Computed values

r2SCAN+rVV10 predicts that the Ru(0001) surface carrying 11.9 adsorbed hydrogen atoms per nm², with no termination before adsorption (surface unit cell of 0.76 nm²) (remark: from a provisional projection) has a mean H-Ru ICOHP (added H bonded to 3 Ru, in an fcc hollow) of -1.60 eV and a mean H-Ru bond order ICOBI (added H bonded to 3 Ru, in an fcc hollow) of 0.23.